Calculated properties

We ran r2SCAN+rVV10 on the (321) surface of Sr2In2S3 (I213) and found that its E_surf is 0.63 J/m^2.
When TaMo₁₃As (P4/nmm) is calculated with DFT (PBEsol), the modulus of rigidity is 121 GPa and the modulus of elasticity in tension is 312 GPa.
When Ca₂PdC₆ (P3̄m1) is calculated with r2SCAN meta-GGA, the net spin moment is 0.00 μB per atom.
We ran HSE06 hybrid DFT on TlAuS₂ (Pnnm) and found that its net spin moment is 0.00 μB per atom.
When TlYS2 (R-3m) is calculated with HSE06+D3, the calculated smallest direct gap is 3.24 eV, the calculated E_g (with SOC) is 1.86 eV, the mass density is 5.95 g/cc and the energy relative to the most stable decomposition products is -25 meV/atom.
When HfMnSi (Pnma) is calculated with r2SCAN meta-GGA, the mass density is 9.26 g/cc, the energy relative to the most stable decomposition products is -89 meV/atom, the E_coh is 5.48 eV per atom and the DOS(E_F) is 0.24 per eV per atom.
We ran full matrix elements in PBEsol, on HSE06's bands on rock-salt MgSe (Fm-3m) (carriers: holes) and found that its mobility of holes computed using the full matrix elements is 28 cm² V⁻¹ s⁻¹.
We ran HSE06 hybrid DFT on Cs6SbTe5O11F7 (P-1) and found that its calculated E_gap is 5.03 eV.